Calculated properties

When Cd3HgS2Te2 (Pm) is calculated with r²SCAN, the volume is 30.2 Å³/atom.
We ran LDA on MoFe$_4$Au (F$\bar{4}$3m) (remark: doubtful) and found that its theoretical bandgap is 0.00 eV.